Simulation summary

compound & space group & theory & incompressibility [GPa] & expt. \\
\hline
In2AlGaSe4 & P1 & PET-OMat-S (machine-learned potential) & 11 & - \\
TiVMo2N4 & P-6m2 & PBEsol & 351 & - \\
intermetallic MgAgCu$_{2}$ & I4/mmm, no. 139 & EAM (force field) & 106 & - \\
tin oxide (SnO$_{2}$) & C2/m, no. 12 & r2SCAN & 144 & SnO2 (rutile, P42/mnm): bulk modulus 203 GPa \\
zinc-blende GeC & F$\bar{4}$3m, no. 216 & r2SCAN & 190 & - \\
strontium calcium indium arsenide (SrCa$_{2}$In$_{2}$As$_{4}$) & C2/m, no. 12 & PET-OMat-S (machine-learned potential) & 34 & - \\
strontium calcium telluride (SrCaTe$_{4}$) & P4/nbm, no. 125 & PBEsol & 39 & - \\
sodium copper silver chloride (Na$_{4}$CuAgCl$_{6}$) & Cmmm, no. 65 & PBEsol & 31 & - \\
InGaP2 & Cmmm & r2SCAN & 70 & - \\
SrMg5Te5Se & Cm & PET-OMAD-S+D3(BJ) (machine-learned potential) & 52 & - \\
V$_{9}$Te$_{5}$Se$_{3}$ & P1, no. 1 & MACE-MPA-0 (machine-learned potential) & 52 & - \\
Ir4Al & I4/m & optPBE-vdW & 278 & - \\
lithium actinium phosphide (Li$_{3}$AcP$_{2}$) & P$\bar{3}$m1, no. 164 & PET-OMat-S (machine-learned potential) & 53 & - \\
Ni2ZnAl2 & P-3m1 & PBEsol & 140 & - \\
copper hafnium selenide (Cu$_{2}$HfSe$_{3}$) & P2$_{1}$/m, no. 11 & PET-OMat-S+D3(BJ) (machine-learned potential) & 42 & - \\
Zr$_{2}$N$_{2}$Te & P6$_{3}$/mmc, no. 194 & PET-OMAD-S (machine-learned potential) & 137 & - \\
intermetallic SrAu$_{8}$Ag$_{3}$ & Cm, no. 8 & PBEsol & 108 & - \\
Cd$_{4}$HgSeTe$_{4}$ & I$\bar{4}$, no. 82 & r2SCAN & 43 & - \\
ZrTiFe2H2 & C2/m & PET-OMat-S (machine-learned potential) & 150 & - \\
iron arsenide (Fe$_{5}$As$_{4}$) & Imm2, no. 44 & PET-OMat-S (machine-learned potential) & 129 & - \\
HfWC & P31m & HSE06 & 266 & - \\
Mg$_{2}$Cd$_{2}$Zn$_{4}$Te$_{3}$Se$_{5}$ & Pm, no. 6 & PET-OMat-S+D3(BJ) (machine-learned potential) & 49 & - \\
Pb4SnS2Se3 & R-3m & SevenNet-0 (machine-learned potential) & 46 & - \\
Hf5MnRh4 & P4/mmm & MACE-MPA-0 (machine-learned potential) & 161 & - \\